{"compound": "cesium copper fluoride (Cs2CuF4)", "space_group": "Cmce, #64", "method": "DFT-PBE", "E_f [eV/atom]": -2.3}
{"compound": "cobalt chromium iodide (Co3CrI8)", "space_group": "C2/c, #15", "method": "r2SCAN+U+rVV10", "net magnetic moment μ [Bohr magnetons per atom]": 0.0}
{"compound": "VO(AsO4)", "space_group": "Cc, #9", "system": "element: Li", "method": "DFT-r2SCAN", "average binding energy of interstitial Li [eV/atom]": 3.63, "average lithium insertion voltage [V]": 3.63, "volume increase of the Li-filled structure relative to the unfilled host [%]": -3.4, "incorporated Li content x (atoms/f.u.)": 1, "E_hull of the Li-filled phase (that phase excluded from the hull) [meV per atom]": -1}
{"compound": "rock-salt CaS", "space_group": "Fm-3m, #225", "method": "HSEsol", "net magnetic moment μ [Bohr magnetons per atom]": 0.0}
{"compound": "MgTiS2Cl2", "space_group": "P-3m1, #164", "method": "r2SCAN+rVV10", "V/N [Å3/atom]": 21}
{"compound": "BiMn4O3(SeO3)3", "space_group": "P1, #1", "method": "r2SCAN+U", "E_f [eV/atom]": -1.4}
{"compound": "Li2Nd2CS2", "space_group": "R-3m", "method": "DFT-PBE", "mass per unit volume [g/cm^3]": 4.72, "decomposition energy (negative if stable) [meV per atom]": 12}
{"compound": "potassium ruthenium oxide (KRu3O6)", "space_group": "P-1, #2", "method": "DFT-r2SCAN", "E_f [eV/atom]": -1.2}
{"compound": "TlPb2Br5", "space_group": "I4/mcm", "method": "DD-r2SCANH with spin-orbit coupling", "computed bandgap [eV]": 3.7}
{"compound": "intermetallic Zr2Ni2In", "space_group": "P4/mbm, #127", "method": "DFT-r2SCAN", "mass per unit volume [g/cm^3]": 8.04, "decomposition energy (negative if stable) [meV per atom]": -65, "cohesion energy [eV/atom]": 5.16, "D(EF) [per eV per atom]": 0.56}
{"compound": "sodium magnesium hydride (NaMgH3)", "space_group": "Pnma, #62", "method": "an optimally tuned hybrid", "computed bandgap [eV]": 6.1}
{"compound": "Fe4BeB", "space_group": "P4/mcc", "method": "DFT-r2SCAN", "V/N [Å3/atom]": 10}